Q: What does BEEF-vdW give for Li4Nb4SO7 in Cm (+2.25% biaxial strain in the (001) plane)?
A: The m_h* (harmonic average over directions) is 0.761 m_e.

Task: estimate the DFT-LDA result for wurtzite cuprous hydride (ε_biax = -1.2% in the (0001) plane).
Answer: m_h* (harmonic average over directions) 0.443 m_e, strain energy E_s 1.121 meV atom⁻¹ and average in-plane stress (tensile positive) -1.902 GPa

Q: What does MGGAC give for Rb2PdH6 in Fm-3m (+1% biaxial strain in the (001) plane) (remark: doubtful)?
A: The m_h* (harmonic average over directions) is 4.569 m_e.

Task: estimate the DFT-LDA result for barium platinate in Cmcm.
Answer: m_h* (harmonic average over directions) 1.527 m_e

Task: estimate the rVV10 result for carbon dioxide-III.
Answer: m_h* (harmonic average over directions) 2.690 m_e

Task: estimate the MVS result for C6H8O4 in P1 (at 4 GPa) (remark: doubtful).
Answer: m_h* (harmonic average over directions) 4.104 m_e

Q: What does TASK give for HfPtS3Se3Zr in Cm?
A: The m_h* (harmonic average over directions) is 0.562 m_e and the median ħω of optical transitions is 4.023 eV.

Q: What does TASK give for C24H16 in P2_1 (at 8 GPa)?
A: The m_h* (harmonic average over directions) is 1.083 m_e.

Q: What does TM give for Cd3PbS4 in Pm (remark: doubtful: it relaxed to a cell whose proportions differ from the given one's by over 8%)?
A: The m_h* (harmonic average over directions) is 1.331 m_e.

Task: estimate the r²SCAN result for PbHfSiO5 in C2/c (+0.75% biaxial strain in the (100) plane).
Answer: m_h* (harmonic average over directions) 1.332 m_e, strain energy E_s 1.300 meV atom⁻¹ and average in-plane stress (tensile positive) 2.339 GPa

Q: What does r²SCAN give for Cu2In2MgS5 in P1 (chemically ordered, P1)?
A: The m_h* (harmonic average over directions) is 0.778 m_e and the E − E(Cm ordering) is 19.68 meV atom⁻¹.

Q: What does rev-vdW-DF2 give for CdBi2S4 in R-3m?
A: The m_h* (harmonic average over directions) is 0.835 m_e.

Task: estimate the r²SCAN result for CsF6GeNa in P312 (remark: doubtful).
Answer: m_h* (harmonic average over directions) 3.697 m_e

Q: What does GGA-PBEsol give for tetragonal AuBr3Cs perovskite in I4/mmm (ε_biax = -1.6% in the (001) plane) (remark: doubtful: the gap is so narrow that the bands may be inverted)?
A: The m_h* (harmonic average over directions) is 0.101 m_e.

Task: estimate the GGA-PBEsol result for AgF2H in R-3m (ε_biax = -1% in the (0001) plane) (remark: doubtful).
Answer: m_h* (harmonic average over directions) 5.496 m_e

Task: estimate the DFT-LDA result for NaAs3O4Br2 in Amm2.
Answer: m_h* (harmonic average over directions) 1.150 m_e

Q: What does r²SCAN give for SSeTe2Zn4 in Cm (+1.6% strain along the [001] axis, no transverse cell relaxation)?
A: The m_h* (harmonic average over directions) is 0.322 m_e, the strain energy E_s is 1.671 meV atom⁻¹ and the longitudinal stress in uniaxial tension (+) or compression (−) is 1.452 GPa.

Q: What does mBJ give for F3InNi in Pm-3m?
A: The m_h* (harmonic average over directions) is 1.560 m_e and the maximum spin magnetic moment on a single atom is 1.840 μ_B.

Q: What does GGA-PBEsol give for Hf2Zr2TiO10 in R3m?
A: The m_h* (harmonic average over directions) is 0.816 m_e.

Task: estimate the optB86b-vdW result for Cs2I5Sc in P4/mmm (+1.5% strain along the [001] axis, no transverse cell relaxation) (remark: doubtful).
Answer: m_h* (harmonic average over directions) 0.971 m_e

Task: estimate the DFT-LDA result for CaInAlSe4 in I-4 (-2% biaxial strain in the (100) plane).
Answer: m_h* (harmonic average over directions) 1.025 m_e

Task: estimate the rMGGAC result for Hg3MgS2Se2 in R3m.
Answer: m_h* (harmonic average over directions) 0.302 m_e

Task: estimate the rVV10 result for alpha-perfluoromethane (at 8 GPa) (remark: doubtful).
Answer: m_h* (harmonic average over directions) 5.977 m_e

Task: estimate the r²SCAN result for F6Ge2Pb in C2/m.
Answer: m_h* (harmonic average over directions) 1.402 m_e

Task: estimate the GGA-PBEsol result for AuCs5O2Te in P4/mmm (remark: doubtful).
Answer: m_h* (harmonic average over directions) 1.665 m_e

Q: What does TM give for magnesium carbodiimide in R-3m (-3% strain along the [0001] axis, no transverse cell relaxation)?
A: The m_h* (harmonic average over directions) is 1.126 m_e, the strain energy E_s is 13.16 meV atom⁻¹ and the longitudinal stress in uniaxial tension (+) or compression (−) is -12.86 GPa.

Task: estimate the rMS-RPBEl result for In2S2SeTeZn in P1.
Answer: m_h* (harmonic average over directions) 0.339 m_e and median ħω of optical transitions 5.038 eV

Q: What does r2SCAN+rVV10 give for PtSSe7Sn3 in Cm?
A: The m_h* (harmonic average over directions) is 0.600 m_e, the G_H is 21.83 GPa, the aggregate Young's modulus Y (VRH) is 54.39 GPa and the polycrystalline Poisson's ratio ν (Hill average) is 0.245.

Task: estimate the GGA-PBEsol result for Pb5Se4Te in P-6m2.
Answer: m_h* (harmonic average over directions) 0.286 m_e and E − E(P3m1 ordering) -0.510 meV atom⁻¹

Task: estimate the GGA-PBEsol result for Ba2PbTe3 in P-3m1 ((0001) in-plane biaxial strain of +2%, no out-of-plane cell relaxation).
Answer: m_h* (harmonic average over directions) 0.532 m_e, strain energy E_s 6.929 meV atom⁻¹ and average in-plane stress (tensile positive) 1.420 GPa

Q: What does r²SCAN give for CuGa2PS2 in I-4m2?
A: The m_h* (harmonic average over directions) is 0.406 m_e.

Q: What does r²SCAN give for AlGaN4Y2 in C2/m?
A: The m_h* (harmonic average over directions) is 0.564 m_e.